Mg4Pb2I11Br (space group Pm, no. 6) by PBEsol+D3(BJ) (remark: doubtful) → electron effective mass 0.59 m_e
Al2ScYN4 (space group Cmmm, no. 65) by PBEsol → electron effective mass 0.22 m_e
SnGeTi2O8 (space group P3, no. 143) by PBEsol (remark: doubtful) → electron effective mass 1.99 m_e
Mg3ICl5 (space group P31m, no. 157) by rev-vdW-DF2 → electron effective mass 0.35 m_e
Na4O12IBr3 (space group R3, no. 146) by PBEsol (remark: doubtful) → electron effective mass 2.26 m_e
HgZn2Cd9S12 (space group Cm, no. 8) by PBEsol → electron effective mass 0.12 m_e
GeTiO3 (space group R-3) by LDA → electron effective mass 1.24 m_e
Sn2Ge2Se2STe (space group Pm) by rev-vdW-DF2 → electron effective mass 0.35 m_e
AlBN2 (space group Cm) by r²SCAN → electron effective mass 0.75 m_e
SnZrHf2O8 (space group Pmmm, no. 47) by PBEsol → electron effective mass 0.41 m_e
PbSnI4 (space group P2/m) by LDA → electron effective mass 0.29 m_e
Ga5PAs4 (space group R3m, no. 160) by WC → electron effective mass 0.05 m_e